First-principles data

Q: What does r2SCAN give for Pb2CuWO6 in C2/m?
A: The mean distance between the lead site and the 7 closest atoms is 2.662 Å.